DFT results

Within rev-vdW-DF2, the surface reaction CH$_{3}$O_ads → HCHO_ads + H_ads on single-crystal Ni(111) (remark: this method missed its lab check) is found to have a forward barrier E$_{a}$,fwd, referenced to the adsorbed reactant of 0.88 eV. cyclo[C(CHCH$_{3}$)CHCHCHCH]* → cyclo[C(CHCH$_{2}$)CHCHCHCH]* + H* on Mo(110) was studied in RPBE//rev-vdW-DF2, where its forward barrier E$_{a}$,fwd, referenced to the adsorbed reactant equals 0.39 eV and its apparent activation energy relative to the gas-phase reactant equals -1.42 eV. the surface reaction SiH$_{3}$I* → SiH$_{3}$* + I* on the Ni-terminated δ-Ni$_{2}$Si(100) surface (axes b < a < c) was studied in RPBE//rev-vdW-DF2 (remark: it probably has a faster way to split), where its forward barrier E$_{a}$,fwd, referenced to the adsorbed reactant equals 0.34 eV and its apparent activation energy relative to the gas-phase reactant equals -1.04 eV. Within rev-vdW-DF2, the dissociation of Ir(cyclo[CCHCHCHCH])* into Ir* and cyclo[CCHCHCHCH]* on the Al/Ir-terminated IrAl(110) surface (remark: this method missed its lab check) is found to have a forward barrier E$_{a}$,fwd, referenced to the adsorbed reactant of 1.31 eV. H transfer from adsorbed cyclo[CH$_{2}$CH$_{2}$CH$_{2}$CHCHCH] to the Ru(0001) surface to form adsorbed chd (chd: 1,3-cyclohexadiene) was studied in optB88-vdW//rev-vdW-DF2 (remark: the same calculation in rev-vdW-DF2 missed its lab check), where its forward barrier E$_{a}$,fwd, referenced to the adsorbed reactant equals 0.56 eV. Within optB88-vdW//rev-vdW-DF2, the reaction SiH* → H* + Si* on Si-terminated MnP-type RhSi(011) (axes b < a < c) (remark: the same calculation in rev-vdW-DF2 missed its lab check) is found to have a forward barrier E$_{a}$,fwd, referenced to the adsorbed reactant of 0.38 eV. the reaction CH4* → CH3* + H* on Si-terminated C54-TiSi2(111) was studied in optB88-vdW//rev-vdW-DF2 (remark: the same calculation in rev-vdW-DF2 missed its lab check), where its forward barrier E$_{a}$,fwd, referenced to the adsorbed reactant equals 1.46 eV and its apparent activation energy relative to the gas-phase reactant equals 1.29 eV. Within rev-vdW-DF2, the surface reaction CH$_{2}$OH(a) → HCHO(a) + H(a) on the Si termination of hexagonal MoSi$_{2}$(10$\bar{1}$1) (remark: this method missed its lab check; the surface itself rearranges) is found to have a forward barrier E$_{a}$,fwd, referenced to the adsorbed reactant of 0.69 eV. Within rev-vdW-DF2, CH* → C* + H* on the Si-terminated (110) surface of Mo$_{3}$Si (remark: this method missed its lab check) is found to have a forward barrier E$_{a}$,fwd, referenced to the adsorbed reactant of 1.30 eV. Within optB88-vdW//rev-vdW-DF2, chlorine transfer from adsorbed SiCl$_{2}$N(C(CH$_{3}$)(NCH$_{3}$))(CH$_{3}$) to the Co/Si-terminated CoSi(100) surface leaving adsorbed SiClN(C(CH$_{3}$)(NCH$_{3}$))(CH$_{3}$) (remark: the same calculation in rev-vdW-DF2 missed its lab check) is found to have a forward barrier E$_{a}$,fwd, referenced to the adsorbed reactant of 0.72 eV. the reaction CoH* → Co* + H* on Si-terminated CoSi2(111) was studied in optB88-vdW//rev-vdW-DF2 (remark: the same calculation in rev-vdW-DF2 missed its lab check), where its forward barrier E$_{a}$,fwd, referenced to the adsorbed reactant equals 0.18 eV. Within r2SCAN+rVV10//rev-vdW-DF2, TaI$_{2}$(a) → TaI(a) + I(a) on the Al-terminated (110) face of Al$_{3}$Ta (remark: the same calculation in rev-vdW-DF2 missed its lab check) is found to have a forward barrier E$_{a}$,fwd, referenced to the adsorbed reactant of 0.74 eV.